* acac overlayer on the (100) face of rhodium, 1.16 nm² cell, acac: acetylacetonate: rev-vdW-DF2 (remark: a forced packing, past saturation) electron work function at a surface coverage of 5.2 nm⁻² 4.00 eV, Bader net charge per adsorbed species (mean) at 5.2/nm² -0.49 e